First-principles data

Task: estimate the GGA-PBEsol result for the neutral Al vacancy (site 1 of 4) in intermetallic Mo₃Al₈ (C2/m) (33-atom simulation cell).
Answer: mean density of states in a window of roughly ±0.4 eV centred on EF 0.368 states/eV per atom

Task: estimate the r²SCAN result for N-site H (next to 2 Hf and 4 Zr) in ordered Hf₀.₅Zr₀.₅N (P4/mmm) (1 out of 16).
Answer: mean density of states in a window of roughly ±0.4 eV centred on EF 0.290 states/eV per atom

Q: What does r²SCAN give for Ga-site Cd in InGaNSb (R3m) (1 out of 7)?
A: The mean density of states in a window of roughly ±0.4 eV centred on EF is 0.213 states/eV per atom.

Q: What does GGA-PBEsol give for the neutral Cr vacancy in chromium nitride (I4/mmm) (32-atom simulation cell)?
A: The mean density of states in a window of roughly ±0.4 eV centred on EF is 0.714 states/eV per atom, the spin polarisation near the Fermi level is 6.45 %, the net spin magnetic moment per cell is 1.403 μB and the max. atomic spin moment ms is 2.080 μB.